First-principles data

| formula | symmetry | case | functional | remark | m<sub>e</sub>* [m0] |
|---|---|---|---|---|---|
| Rb2TaNbO6 | Imm2 | - | DFT-PBEsol | - | 0.49 |
| Ca<sub>3</sub>AlGa<sub>2</sub>Si<sub>2</sub>NbO<sub>14</sub> | C2 | - | DFT-r2SCAN | doubtful | 1.84 |
| Sb<sub>2</sub>OSTe | C2/m | - | BEEF-vdW | - | 0.32 |
| ordered Sn<sub>0.5</sub>Ge<sub>0.5</sub>Te<sub>0.75</sub>Se<sub>1.25</sub> | P1 | - | HISS | - | 0.19 |
| AuCu<sub>3</sub>F<sub>8</sub> | C2/m | - | r2SCAN+D3(BJ) | not the ground state; doubtful | 2.68 |
| ordered Mg<sub>0.2</sub>Cd<sub>0.8</sub>S<sub>0.4</sub>Se<sub>0.6</sub> | Imm2 | - | DFT-r2SCAN | - | 0.15 |
| MgBa<sub>4</sub>S<sub>5</sub> | R-3m | - | DFT-r2SCAN | - | 0.48 |
| YAgSeS | Cm | - | DFT-r2SCAN | doubtful | 0.79 |
| RhKSe<sub>2</sub> | P-3m1 | - | DFT-r2SCAN | - | 0.37 |
| half-Heusler titanium cobalt antimonide | - | ε<sub>biax</sub> = +0.75% in the (001) plane | AM05 | doubtful | 2.19 |
| Bi4SOSe2Cl4 | Cm | - | rVV10 | - | 0.52 |
| ZrY<sub>2</sub>O<sub>5</sub> | Cmcm | - | DFT-PBEsol | - | 0.76 |
| SnGe<sub>2</sub>SeTe<sub>2</sub> | P3m1 | - | DFT (LDA) | - | 0.17 |
| ordered Sc<sub>0.25</sub>In<sub>0.5</sub>Al<sub>0.25</sub>N | I-4 | - | DFT-PBEsol | - | 0.32 |
| YScAu2O6 | P2/m | - | DFT-r2SCAN | - | 3.09 |
| ordered CsK<sub>0.5</sub>Rb<sub>0.5</sub>Se<sub>0.5</sub>S<sub>0.5</sub> | I2<sub>1</sub>2<sub>1</sub>2<sub>1</sub> | - | DFT-r2SCAN | - | 0.35 |
| Ag<sub>2</sub>RbFrTeSe | C2/m | - | HISS | - | 0.15 |
| AgCsTe | P4/nmm | - | BEEF-vdW | - | 0.17 |
| Sr2AlGeP | P21/m | - | DFT-r2SCAN | doubtful: the gap is so narrow that the bands may be inverted | 0.45 |
| ordered K<sub>1.5</sub>Li<sub>0.5</sub>O | Pn-3m | - | DFT-r2SCAN | - | 0.45 |
| ordered Zn<sub>0.5</sub>Hg<sub>0.5</sub>Se<sub>0.5</sub>Te<sub>0.5</sub> | Cm | - | DFT-HSE06 | - | 0.05 |
| PdScAs | F-43m | - | LDA (VWN) | - | 0.21 |
| SnSi<sub>5</sub>C<sub>6</sub> | P31m | - | DFT-HSE06 | - | 0.37 |
| PdKCsH<sub>2</sub> | I4mm | - | DFT-r2SCAN | - | 0.41 |
| Lu2Si2O7 | Fd-3m | - | DFT-r2SCAN | - | 1.22 |
| BaSrCa2O2Se2 | P3m1 | - | DFT-r2SCAN | - | 0.36 |
| SnCd<sub>4</sub>Te<sub>5</sub> | R3m | - | DFT-PBEsol | - | 0.14 |
| CuK<sub>5</sub>O<sub>4</sub> | C2/m | - | DFT-PBEsol | - | 5.14 |
| Zn<sub>2</sub>CaSr<sub>3</sub>N<sub>3</sub>Cl<sub>3</sub> | Cm | - | DFT-r2SCAN | - | 0.31 |
| Ba<sub>4</sub>TeO<sub>3</sub> | Pm-3m | - | DFT-PBEsol | - | 0.42 |
| ScTaO<sub>4</sub> (scandium orthotantalate) | I-4m2 | - | SCAN | doubtful | 0.51 |
| ordered SiMo<sub>0.5</sub>W<sub>0.5</sub>O<sub>5</sub> | P-1 | - | DFT-PBEsol | doubtful | 1.08 |